{"compound": "B2 MgAg", "space_group": "#221", "method": "r2SCAN", "plasma frequency [eV]": 8.63, "rms Fermi velocity [×10⁵ m/s]": 13.8, "resistivity times mean free path [×10⁻¹⁶ Ω m²]": 9.25}
{"compound": "Ag2Au8Ga", "space_group": "#12", "method": "r2SCAN", "plasma frequency [eV]": 6.52, "rms Fermi velocity [×10⁵ m/s]": 10.2, "resistivity times mean free path [×10⁻¹⁶ Ω m²]": 12.4, "lowest plasma frequency [eV]": 6.23, "highest plasma frequency [eV]": 6.81, "resistivity times mean free path along best axis [×10⁻¹⁶ Ω m²]": 11.6}
{"compound": "Hf2ZrSn", "space_group": "#123", "method": "r2SCAN", "plasma frequency [eV]": 3.73, "rms Fermi velocity [×10⁵ m/s]": 3.80, "resistivity times mean free path [×10⁻¹⁶ Ω m²]": 14.4, "lowest plasma frequency [eV]": 3.60, "highest plasma frequency [eV]": 3.79, "resistivity times mean free path along best axis [×10⁻¹⁶ Ω m²]": 14.3}
{"compound": "SrFeAgP", "space_group": "#129", "method": "r2SCAN", "plasma frequency [eV]": 2.50, "rms Fermi velocity [×10⁵ m/s]": 3.87, "resistivity times mean free path [×10⁻¹⁶ Ω m²]": 36.7, "lowest plasma frequency [eV]": 1.43, "highest plasma frequency [eV]": 2.88, "resistivity times mean free path along best axis [×10⁻¹⁶ Ω m²]": 29.7}
{"compound": "Ti5SiB2", "space_group": "#140", "method": "r2SCAN", "plasma frequency [eV]": 2.35, "rms Fermi velocity [×10⁵ m/s]": 2.09, "resistivity times mean free path [×10⁻¹⁶ Ω m²]": 20.9, "lowest plasma frequency [eV]": 2.35, "highest plasma frequency [eV]": 2.36, "resistivity times mean free path along best axis [×10⁻¹⁶ Ω m²]": 19.0}
{"compound": "Sc2Rh12Si7", "space_group": "#147", "method": "r2SCAN", "plasma frequency [eV]": 2.43, "rms Fermi velocity [×10⁵ m/s]": 3.32, "resistivity times mean free path [×10⁻¹⁶ Ω m²]": 29.6, "lowest plasma frequency [eV]": 2.20, "highest plasma frequency [eV]": 2.83, "resistivity times mean free path along best axis [×10⁻¹⁶ Ω m²]": 22.7}
{"compound": "PbFeIn2O6", "space_group": "#146", "method": "r2SCAN+U", "plasma frequency [eV]": 1.07, "rms Fermi velocity [×10⁵ m/s]": 1.86, "resistivity times mean free path [×10⁻¹⁶ Ω m²]": 127, "spin polarisation of current [%]": 70}
{"compound": "Sc7Mg", "space_group": "I4mm", "method": "r2SCAN", "plasma frequency [eV]": 1.72, "rms Fermi velocity [×10⁵ m/s]": 1.74, "resistivity times mean free path [×10⁻¹⁶ Ω m²]": 31.7, "lowest plasma frequency [eV]": 1.55, "highest plasma frequency [eV]": 1.80, "resistivity times mean free path along best axis [×10⁻¹⁶ Ω m²]": 29.2}
{"compound": "Mg2Ni6B", "space_group": "#225", "method": "r2SCAN", "plasma frequency [eV]": 2.86, "rms Fermi velocity [×10⁵ m/s]": 2.03, "resistivity times mean free path [×10⁻¹⁶ Ω m²]": 15.0, "spin polarisation of current [%]": 2}
{"compound": "ordered Mg0.5Zn0.5Ga", "space_group": "#123", "method": "r2SCAN", "plasma frequency [eV]": 10.48, "rms Fermi velocity [×10⁵ m/s]": 15.5, "resistivity times mean free path [×10⁻¹⁶ Ω m²]": 7.13, "lowest plasma frequency [eV]": 9.93, "highest plasma frequency [eV]": 10.75, "resistivity times mean free path along best axis [×10⁻¹⁶ Ω m²]": 6.81}
{"compound": "BaLa2NbN4", "space_group": "#63", "method": "r2SCAN", "plasma frequency [eV]": 2.55, "rms Fermi velocity [×10⁵ m/s]": 3.43, "resistivity times mean free path [×10⁻¹⁶ Ω m²]": 28.3, "lowest plasma frequency [eV]": 2.02, "highest plasma frequency [eV]": 3.08, "resistivity times mean free path along best axis [×10⁻¹⁶ Ω m²]": 19.4}
{"compound": "Sc3Co8Zn", "space_group": "R3m", "method": "r2SCAN", "plasma frequency [eV]": 3.24, "rms Fermi velocity [×10⁵ m/s]": 2.38, "resistivity times mean free path [×10⁻¹⁶ Ω m²]": 14.0, "lowest plasma frequency [eV]": 2.78, "highest plasma frequency [eV]": 3.45, "resistivity times mean free path along best axis [×10⁻¹⁶ Ω m²]": 12.3}
{"compound": "Ca3Ga2", "space_group": "#71", "method": "r2SCAN", "plasma frequency [eV]": 3.40, "rms Fermi velocity [×10⁵ m/s]": 5.29, "resistivity times mean free path [×10⁻¹⁶ Ω m²]": 23.2, "lowest plasma frequency [eV]": 2.63, "highest plasma frequency [eV]": 4.00, "resistivity times mean free path along best axis [×10⁻¹⁶ Ω m²]": 18.1}
{"compound": "Mg4Zr", "space_group": "I4/mmm", "method": "r2SCAN", "plasma frequency [eV]": 4.73, "rms Fermi velocity [×10⁵ m/s]": 6.26, "resistivity times mean free path [×10⁻¹⁶ Ω m²]": 14.6, "lowest plasma frequency [eV]": 3.23, "highest plasma frequency [eV]": 5.32, "resistivity times mean free path along best axis [×10⁻¹⁶ Ω m²]": 11.8}
{"compound": "BaMn2C2", "space_group": "#139", "method": "r2SCAN", "plasma frequency [eV]": 2.56, "rms Fermi velocity [×10⁵ m/s]": 4.26, "resistivity times mean free path [×10⁻¹⁶ Ω m²]": 33.6, "lowest plasma frequency [eV]": 2.21, "highest plasma frequency [eV]": 2.72, "resistivity times mean free path along best axis [×10⁻¹⁶ Ω m²]": 28.9}
{"compound": "La2Rh3PdGa4", "space_group": "P-4m2", "method": "r2SCAN", "plasma frequency [eV]": 3.88, "rms Fermi velocity [×10⁵ m/s]": 4.53, "resistivity times mean free path [×10⁻¹⁶ Ω m²]": 15.6, "lowest plasma frequency [eV]": 2.88, "highest plasma frequency [eV]": 4.29, "resistivity times mean free path along best axis [×10⁻¹⁶ Ω m²]": 12.6}